Computed values

PBEsol gives the Ga$_2$PSb(010) surface (C2/m) (3.7 Å film) a mean distance to the nearest neighbour of 2.422 Å, a distance between the film's outermost nuclei of 2.631 Å and a shortest distance between two atoms of 2.349 Å.